Simulation summary

r²SCAN run on GaO(100) surface (Aea2) finished: ionization energy = 6.19 eV
r²SCAN run on anti-La2O3-type Mg3Sb2(01-12) surface finished: surface energy = 0.44 J/m^2
HSE06 run on lithium niobite (LiNbO2) finished: computed electronic band gap = 2.41 eV
r²SCAN run on TaGe2 (P6222), (11-20) surface finished: surface energy = 1.62 J/m^2